Task: estimate the SG4 result for the (11-20) surface of FrICl2 (R-3m) (9.5 Å film).
Answer: conduction band minimum below the vacuum level 3.5 eV

Task: estimate the hybrid DFT (HSE06) result for Va(N)^{0} (next to 6 Ti) in Ti4NbCN4 (I4/mmm) (50-atom supercell, referenced to the pure elements) (remark: doubtful: it includes the strain energy of another functional's geometry).
Answer: E_f 2.5 eV